- TiPt₃Sb₅ (space group P2₁/c): r²SCAN+rVV10 formation energy -0.56 eV atom⁻¹
- CrFe₃Ru₄ (space group P4/mmm): r2SCAN formation energy 0.08 eV atom⁻¹
- scheelite-type RbOsO₄: r2SCAN formation energy -1.40 eV atom⁻¹
- Sr2LaTaO6 (space group P1): r2SCAN formation energy -3.37 eV atom⁻¹
- TiO2 (space group C2/c): r2SCAN formation energy -3.20 eV atom⁻¹ [lab value: TiO2 (phase not stated): formation enthalpy = -218 kcal/mol, or -3.151 eV/atom (291 K, crystalline)]
- Co₂B (space group Cmcm): r2SCAN formation energy -0.08 eV atom⁻¹
- Mn₂Pt₃S₆ (space group R3̄m): r2SCAN formation energy -0.62 eV atom⁻¹
- Fe₉Al₁₃Ge₂ (space group P2/m): r2SCAN formation energy -0.18 eV atom⁻¹
- ZrV2O6 (space group C2/m): r²SCAN+U formation energy -2.86 eV atom⁻¹
- CuNiHfO₄ (space group P1̄): r²SCAN+U formation energy -2.19 eV atom⁻¹
- ScTi₃O₆ (space group C2): r²SCAN+U formation energy -3.33 eV atom⁻¹
- VWSi₂ (space group Pmma): r2SCAN formation energy -0.37 eV atom⁻¹